ZnHfN2 in R-3m / GLLB-SC / hole effective mass m_h* harmonically averaged over directions: 0.575 m0
orthorhombic Ag1 Al8 Y2 in #65, Sn incorporated on the Al sublattice (Sn_Al) (site 2 of 3), 1 of 24 replaced / GGA-PBEsol / density of states within about 0.4 eV of the Fermi energy: 0.382 states/eV per atom
trigonal ordered Mg0.25Cd0.75Se in #156, neutral vacancy on the Mg sublattice (V_Mg), 32-atom host supercell, chemical potentials taken from the elemental phases / HSE06 (remark: doubtful: it includes the strain energy of another functional's geometry) / formation energy E_f: 5.38 eV
tetragonal Ba2 O6 Sn1 Ti1 in #123 / GAM / enthalpy of formation: -2.32 eV per atom
orthorhombic As4 B2 In3 P1 in #44 / rev-vdW-DF2 / density of states within about 0.2 eV of the Fermi energy: 0.069 states/eV per atom
trigonal Al4 C1 N3 Zr8 in #164, P incorporated on the N sublattice (P_N) (site 2 of 2), 1 of 9 replaced / r2SCAN+D3(BJ)-ATM / density of states within about 0.4 eV of the Fermi energy: 0.357 states/eV per atom
HfVGa in P4/nmm, (100) surface, 9.2 Å film / HSE06 / density of states within about 0.2 eV of the Fermi energy: 0.664 states/eV per atom
monoclinic C2 Hf1 Mo1 N2 Ti2 in #5 / GGA-PBEsol / calculated electronic band gap: 0.00 eV
orthorhombic Bi1 Sn2 Sr2(110) surface in #65, thickness t = 13.1 Å / HSE06 / calculated electronic band gap: 0.00 eV
YScInAl in F-43m, (110) surface, 7.5 Å film / r²SCAN / surface energy: 1.10 J m-2
La3ScO in R-3m / r²SCAN / unit-cell parameter a: 7.252 Å / lattice parameter c: 8.886 Å
hcp Ag in P63/mmc, Pd substituting for Ag, 1 in 36 / HSE03 / density of states within about 0.4 eV of the Fermi energy: 0.263 states/eV per atom